When p-type transport in NiAs-type magnesium telluride in P6₃/mmc, No. 194 is calculated with HSE06 + SOC, the highest power factor over relaxation time (with a coefficient of at least 100 microvolt per K, 300 K) is 5.2 ×10¹⁰ W/(m K² s).